DFT results

Calculations on a Zn atom (bonded to 4 O; 3.58 Å from the defect) (the lower in coupling of 2 such) at interstitial H (charge -1; as H on metal; nearest metals Ga at 1.7 Å, In at 2.0 Å, In at 2.4 Å, In at 3.2 Å and Ga at 3.4 Å) in reduced-density amorphous InGaZnO4 (ρ = 4.75 g cm⁻³) with r²SCAN (remark: such values missed their lab check; a learned potential made the glass; usually not the lowest form at this charge) yield a ⁶⁷Zn C_Q of 17.4 MHz and an EFG tensor asymmetry of 0.42.
With r2SCAN+rVV10, we obtain for (Li, In)-codoped w-ZnO with Li on 8.33% and In on 8.33% of cation sites (zero stress, one Zn40Li4In4O48 special quasirandom structure (SQS)) (remark: this method missed its lab check) an ε∞ (E ⊥ c) of 4.46 and a high-frequency dielectric constant parallel to the c axis of 4.52.
Calculations on Zr-doped anatase TiO2 (2 Zr replacing Ti per 8 f.u.) (single stress-free SQS cell, P-1, axes as in undistorted anatase, a ≤ b) with PBEsol (remark: the same calculation in PBEsol on the r2SCAN+rVV10 structure missed its lab check) yield an electronic dielectric constant along a of 6.21, a high-frequency dielectric constant along b of 6.14 and a high-frequency dielectric constant along c of 5.64.
With HSE06 on r2SCAN geometries, we obtain for an O atom (bonded to 2 In and 1 Zn; 2.41 Å from the defect) at interstitial H (charge -1; as a hydroxyl; nearest metals In at 2.6 Å, In at 2.6 Å, Ga at 2.7 Å, Zn at 2.8 Å and In at 3.1 Å) in amorphous In-Ga-Zn oxide (In:Ga:Zn = 3:1:2) (remark: such values missed their lab check; a learned potential made the glass; it may ionize in a larger cell; metals trap two of the electrons, and in HSE06 such forms are almost never as stable as charge +1) a ¹⁷O quadrupolar coupling constant C_Q of 3.14 MHz.
With PBEsol, we obtain for Na_i in Ge (germanium) (q = +1) a shortest Na–Ge distance around Na (×4) of 2.62 Å and an interatomic distance r between Na and its 5th–10th closest Ge atoms of 2.90 Å.
Calculations on substitutional Cl at a site 5.2 Å below the Mo(111) surface with RPBE on rescaled rev-vdW-DF2 geometries (remark: the same calculation in rev-vdW-DF2 missed its lab check on pure metals) yield an E_f(Cl_Mo) vs. HCl(g) − 0.5 H2(g) and solid Mo of 4.61 eV.
With scalar-relativistic r2SCAN, we obtain for a free pair of neutral neon and sodium atoms (lowest state identified, negative values mean the sodium end is negative) a dipole at 1.4 Å internuclear separation of -1.92 D, a dipole at 1.5 Å internuclear separation of -1.98 D, a dipole at 1.6 Å internuclear separation of -2.01 D, a dipole at 1.8 Å internuclear separation of -1.98 D, a dipole at 2 Å internuclear separation of -1.85 D and a dipole at 2.2 Å internuclear separation of -1.66 D.
Calculations on an O atom (bonded to 3 Ga; 3.20 Å from the defect) at interstitial H (charge -1; as a hydroxyl; nearest metals Ga at 2.4 Å, Ga at 2.7 Å, In at 2.7 Å, Ga at 2.9 Å and Ga at 3.6 Å) in non-crystalline In-Ga oxide of metal composition In:Ga = 1:5 with r²SCAN (remark: such values missed their lab check; a learned potential made the glass; metals trap two of the electrons, and in HSE06 such forms are almost never as stable as charge +1; includes a lasting rearrangement of the glass) yield a ¹⁷O quadrupolar coupling constant C_Q of 5.17 MHz and an EFG tensor asymmetry of 0.68.
Calculations on AlN:Sc (27.1 cat%), layered hexagonal structure with the layers fixed flat (wz (0001) in-plane lattice, ε_∥ = +1%, 1 SQS, Al35Sc13N48) with r2SCAN+rVV10 (remark: not checked against measurements) yield an a of 3.261 Å and a lattice parameter c of 4.423 Å.
Calculations on the polar Pca2₁ phase of ZrO2 with 3.12 cat.% Ba and compensating vacancies on 1.56% of O sites (-3% biaxially strained (001) film, disorder represented by a single Zr31BaO63 SQS, concerted polarization flip, polar and spacer layers exchanging roles) with r²SCAN (remark: not checked against measurements) yield an energy barrier for polarization reversal of 69.3 meV per formula unit, a reaction energy of polarization switching, E_final − E_initial, without dopant rearrangement of 40.8 meV per formula unit and a ½ΔP on switching, c-axis component of 57.3 μC/cm2.
With LAK, we obtain for Sr2Bi3 (Pnna) (crystal structure from r²SCAN, lattice constants ordered c < b < a) (remark: without dispersion, so weakly bound layers or chains may lie too far apart) a mean Fermi velocity v_F of 6.89 ×10⁵ m/s.
Calculations on the etch step (*Si)3SiH + I(g) → (*Si)3Si• + HI(g) (I• taking H) on H-covered Si(111) with one adatom bound to each topmost Si (A_cell = 1.15 nm²) with transition-state theory on rev-vdW-DF2//r2SCAN+rVV10 (remark: r2SCAN+rVV10 missed its lab check on barriers; semilocal DFT tends to lower or remove radicals' barriers; the products lie above the transition state; the saddle may be that of another motion) yield a log10 of the rate constant in s⁻¹ for passage from the adsorbed state through the TS at 25 °C of 6.4, a log10 of the rate constant in s⁻¹ for passage from the adsorbed state through the TS at 250 °C of 9.8 and a log10 of the rate constant in s⁻¹ for passage from the adsorbed state through the TS at 600 °C of 11.6.
Calculations on the reaction In* + 3 F* + 3 CH3OH(g) → In vacancy + In(OCH3)3(g) + 3 HF(g) at a top In atom (originally bonded to 3 O and 3 F) on fluorinated bixbyite In2O3(111) with 3.4 F/nm² (1.78 nm² slab cell) with r2SCAN+rVV10 (remark: this method missed its lab check on which materials etch) yield an overall energy of reaction per atom etched of 7.71 eV.
With rev-vdW-DF2//r2SCAN+rVV10, we obtain for the reaction O-Hf(C5H5)(NMe2)2* + iPrOH → O-Hf(C5H5)(NMe2)(OiPr)* + HNMe2 (co-reactant's ligand exchange; following O-H* + HfCp(NMe2)3 → O-Hf(C5H5)(NMe2)2* + HNMe2; the grafted Hf is bonded to one O of the surface) on α-cristobalite SiO2(101) terminated by 4.9 non-geminal single silanol groups per nm² (in-plane supercell area 1.63 nm²) (remark: r2SCAN+rVV10 missed its lab check on barriers; a higher saddle may lie on the way; a lower path may exist) an E_a (relative to the adsorbed state) of 0.92 eV and a ΔE_TS with reactants at infinite separation as reference of 0.03 eV.
With ωB97M-V//r2SCAN+rVV10, we obtain for the reaction Al* + 3 F* + 2 HI(g) → AlFI2(g) + 2 HF(g) at the added Al atom (originally bonded to 5 F) on α-AlF3(01-12) with one added AlF3 unit (1.92 nm² cell) (remark: r2SCAN+rVV10 missed its lab check on which materials etch) an overall energy of reaction per atom etched of 3.97 eV.
Calculations on NH3* + I* → NH2* + HI* on Si-terminated TaSi2(10-12) with RPBE//rev-vdW-DF2 (remark: the surface itself rearranges) yield an E_TS − E_IS, with the reactants adsorbed separately as the initial state of 1.45 eV.